Simulation summary

Formula  Space group  Case  Functional  Remark  Result
amorphous Si3N4 surface terminated with 4.3 NH2 and 4.3 NH groups per nm²  -  band of the antisymmetric N-H stretch of NH2 bonded to Si (the lower in wavenumber of 2 such; one mode per cell) at the reacting site after the step N-H* + SiMe3(NMe2) → N-SiMe3* + HNMe2, lateral cell size 1.2 nm²  r2SCAN+rVV10  such values missed their lab check in r2SCAN+rVV10; one small patch, and a learned potential made the glass; the product may have lower forms  harmonic wavenumber 3551 cm-1; anharmonic wavenumber (Morse estimate) 3393 cm-1; harmonic wavenumber with D in place of H 2614 cm-1
bare Si(001)-2×1  -  band of the symmetric Ge-H stretch of GeH2 bonded to Ge (one mode per cell) at the reacting site after the step Ge2H6(g) → Ge2H5* + H* (at neighbouring atoms of two dimers in one row (bare Si and bare Ge)), lateral cell size 2.4 nm²  PBEsol  the product may have lower forms  harmonic wavenumber 2074 cm-1
(101) surface of α-cristobalite SiO2 with 4.9 Q³ silanols/nm²  -  band of the rock of CH3 bonded to Si (mixed with the antisymmetric Si-C stretch of CH3 bonded to Si; motion of the slab's own bonds; the 3rd highest in wavenumber of 3 such; 2 modes per cell) at the reacting site before the step O-SiMe3* + SiH2Cl2 → O-SiH2Cl* + SiMe3Cl (earlier: SiMe3(NMe2) binds at O-H and loses NMe2 as HNMe2), lateral cell size 1.6 nm²  rev-vdW-DF2  such values missed their lab check in r2SCAN+rVV10; less sure, as it couples to atoms that were held  harmonic wavenumber (intensity-weighted mean) 659 cm-1
polar orthorhombic HfO2  Pca21, No. 29  fluorine incorporated on the oxygen sublattice adjacent to interstitial hydrogen (F_O–H_i), charge -2, at a 3-fold site of O, C1 symmetry, local vibrational mode: the 3rd highest of 3  r²SCAN  -  harmonic wavenumber 870 cm-1; harmonic wavenumber (96-site cell, one k-point) 878 cm-1
cubic InP  F-43m, No. 216  magnesium incorporated on the indium sublattice adjacent to interstitial hydrogen (Mg_In–H_i), charge 0, C3v symmetry, local vibrational mode: the highest of 8, mainly a stretch of P-H  RPBE at r2SCAN's lattice  the cell may be too small  harmonic wavenumber (64-site cell, one k-point) 2435 cm-1
clean Ru(0001)  -  band of the rock of CH3 bonded to Al and Ru (the lower in wavenumber of 2 such; one mode per cell) at the reacting site after the step AlMe3 → AlMe2* + Me*, lateral cell size 1.0 nm²  r2SCAN+rVV10  such values missed their lab check in r2SCAN+rVV10; the product may have lower forms  harmonic wavenumber 520 cm-1
4H-SiC  P63mc  Mg on Si's site next to Si on C's site, 4H polytype, charge +4, Cs symmetry, local vibrational mode: the 2nd highest of 2 found about its light atoms, mostly of atoms other than the defect's Si, in a phonon gap  HSE06 at r2SCAN's lattice  its lab check passed, but had no case like this; further local modes may be missing  harmonic wavenumber 657 cm-1
clean Ir(111)  -  band of the bend of CH bonded to two C and Ru (mixed with the bend of CH bonded to two C and Ir; the 2nd highest in wavenumber of 6 such; one mode per cell) at the reacting site after the step RuCp2 → Ru(C5H5)* + C5H5*, lateral cell size 1.0 nm²  r2SCAN+rVV10  such values missed their lab check in r2SCAN+rVV10; the product may have lower forms  harmonic wavenumber 1281 cm-1; harmonic wavenumber with D in place of H 1002 cm-1